{"compound": "amorphous HfO₂ surface with an OH density of 6.7 nm⁻²", "system": "inhibitor layer of 1-octanethiol (bound by OctSH + OH* → C8H17S* + H2O), A = 1.19 nm², θ = 0.8 molecules nm⁻²", "method": "r2SCAN+rVV10", "remark": "one patch of a glass that a learned potential made", "surface coverage θ from the molecules' van der Waals radii": 0.46, "largest gap diameter [Å]": 5.4, "average height of each molecule's highest atom above the surface [Å]": 2.3}
{"compound": "clean Rh(111)", "system": "reaction HfCl4 → HfCl4* (between the inhibitors) at a full inhibitor layer of (dimethylamino)trimethylsilane (bound by SiMe3(NMe2) → SiC5H14N* + ½ H2; 2.0 per nm²), 0.99 nm² supercell, gas pressure 10 Pa", "method": "transition-state theory on rev-vdW-DF2//r2SCAN+rVV10", "remark": "not checked against measurements; from a constrained structure, not a true saddle; its electronic state is in doubt; r2SCAN+rVV10's magnetism here may be an artefact; the inhibitors move aside, over an unknown barrier; the top may be a constrained point on the way into the layer; with estimated vibrations", "kB T² d ln k/dT for the reaction from the adsorbed state at 250 °C [eV]": 0.71, "log10[k(250 °C)/s⁻¹] for the adsorbed precursor state reacting": 5.7, "log10 of the back-reaction rate constant in s⁻¹ at 250 °C": -2.3, "log10 of the probability of reaction per gas-surface collision at 250 °C": -5.9}
{"compound": "bare TiN(100) surface", "system": "tricarbonyl(trimethylenemethane)ruthenium adsorbed on a full inhibitor layer of benzoic acid (bound by PhCOOH → C7H5O2* + ½ H2; 5.6 per nm²), 1.78 nm² supercell, gas pressure 10 Pa", "method": "transition-state theory on optB88-vdW//r2SCAN+rVV10", "remark": "not checked against measurements; with estimated vibrations", "log10 of the fractional coverage of physisorbed or chemisorbed intact molecules in equilibrium with the gas at 250 °C, not counting reactions": -9.4}
{"compound": "amorphous WO3 with 4.1 OH per nm² (a model of tungsten's native oxide), carrying the product of O-H* + Ru(dmpd)2 → O-Ru(dmpd)* + Hdmpd", "system": "reaction Ru(dmpd)* + H2 → RuH* + Hdmpd, 1.46 nm² supercell, gas pressure 10 Pa", "method": "transition-state theory on optB88-vdW//r2SCAN+rVV10", "remark": "not checked against measurements; one patch of a glass that a learned potential made; the precursor's own reaction is doubtful", "kB T² d ln k/dT for the reaction from the adsorbed state at 250 °C [eV]": 0.34, "log10[k(250 °C)/s⁻¹] for the adsorbed precursor state reacting": 9.5, "log10 of the back-reaction rate constant in s⁻¹ at 250 °C": 11.8, "log10 of the forward rate per site in s⁻¹ at 250 °C, ignoring the reverse reaction": 2.0}